| Compound | Symmetry | Method | Remark | Formation energy referenced to the I41/a phases of CaWO4 and ZnWO4 [meV/atom] |
|---|---|---|---|---|
| CaZnW2O8 (calcium zinc tungsten oxide) | No. 82 | HISS | doubtful: the cell and its end members may not have kept one structure | 35.65 |